crystal; system; functional; result
Ti(CH₃)Cl₃···(CH₃)₂NNH₂ reactant complex on the gas-phase protonolysis pathway to Ti(CH₃N(CH₃)NH)(CH₃)Cl₂ + HCl; multiplicity = 1; ωB97X-D3(BJ); "scissile Ti–Cl bond distance 2.30 angstrom; Mayer bond order (MBO) of the Ti–Cl bond cleaved during the reaction 0.91; scissile H–N bond distance 1.01 angstrom; Mayer bond order (MBO) of the H–N bond cleaved during the reaction 0.94; d(Ti–N) for the bond formed by the reaction 2.20 angstrom; Mayer bond order of the Ti–N bond formed in the reaction 0.73"
gas-phase protolysis TiCpCl3 + HCl → TiCl4 + CpH; -; ωB97X-D3(BJ); "Ti-Cl bond length in the first product (bond formed by the reaction) 2.16 angstrom; MBO(Ti–Cl) for the new bond in the first product 1.20; Hirshfeld charge q(Ti) in the first product 0.42 e; r_H–C (new bond in product 2) 1.11 angstrom; Mayer bond index for the H-C bond formed in the second product 0.92"
the gas-phase ligand exchange Ti(CH3)Cl3 + AlI3 → Ti(CH3)Cl2I + AlClI2; -; ωB97X-D3(BJ); "distance between the Ti and Cl atoms of the reacting bond in the first reactant 2.17 angstrom; BO_Mayer(Ti–Cl) of the reacting bond in reactant 1 1.15; net charge on the Ti atom in reactant 1 by Hirshfeld partitioning 0.45 e; Al–I bond length (reacting bond, second reactant) 2.43 angstrom; second-reactant Mayer bond order for the Al–I bond that undergoes reaction 1.29; Al Hirshfeld charge (reactant 2) 0.35 e"
the gas-phase ligand exchange Ti(CH3)CpCl2 + Al(CH3)3 → Ti(CH3)2CpCl + Al(CH3)2Cl; -; ωB97X-D3(BJ); "distance between the Ti and Cl atoms of the reacting bond in the first reactant 2.22 angstrom; BO_Mayer(Ti–Cl) of the reacting bond in reactant 1 1.10; net charge on the Ti atom in reactant 1 by Hirshfeld partitioning 0.37 e; Al–C bond length (reacting bond, second reactant) 1.96 angstrom; second-reactant Mayer bond order for the Al–C bond that undergoes reaction 1.05; Al Hirshfeld charge (reactant 2) 0.59 e"
metathesis reaction Ti(CH₃)Cl₃ + Zn(C₂H₅)₂ → Ti(C₂H₅)(CH₃)Cl₂ + Zn(C₂H₅)Cl in the gas phase; -; ωB97X-D3(BJ); "distance between the Ti and Cl atoms of the reacting bond in the first reactant 2.17 angstrom; BO_Mayer(Ti–Cl) of the reacting bond in reactant 1 1.15; net charge on the Ti atom in reactant 1 by Hirshfeld partitioning 0.45 e; Zn–C bond length (reacting bond, second reactant) 1.96 angstrom; second-reactant Mayer bond order for the Zn–C bond that undergoes reaction 0.97; Zn Hirshfeld charge (reactant 2) 0.48 e"